Computed values

an O-site vacancy near the SiO2 (nitrided)/SiC (4H, polar faces) interface (0.9 Å into the amorphous SiO2 from interface 1, the Si face, (0001), of 4H-SiC against nitrided SiO2) was studied in HISS (remark: one site in one model; shallow levels aren't counted), where its stable charge state at the VBM of 4H-SiC equals 2 e and its q at E_F = E_CBM (4H-SiC) equals 0.00 e.